| crystal | space group | case | functional | density of states N(E) averaged over approximately E$_{F}$ ± 0.4 eV [states/eV per atom] |
|---|---|---|---|---|
| Al$_{3}$NiCoRu | P3m1 | Pb substitutional on Al (Pb$_\text{Al}$) (next to 6 Al, 3 Co, 2 Ni and 3 Ru), 1 out of 18 | r²SCAN | 0.471 |
| CuNi$_{4}$Y$_{2}$P$_{3}$ | P$\bar{4}$m2 | neutral Y-site vacancy (V$_\text{Y}$), 40 atoms per supercell | PBEsol | 0.547 |
| Nb$_{2}$Ti$_{3}$C$_{2}$N$_{3}$ | I4/mmm | P substitutional on N (P$_\text{N}$) (next to 2 Nb and 4 Ti), 1 out of 15 | r²SCAN | 0.372 |
| NiAs-type NbS | - | N substitutional on S (N$_\text{S}$), 1 out of 18 | r²SCAN+SOC | 0.604 |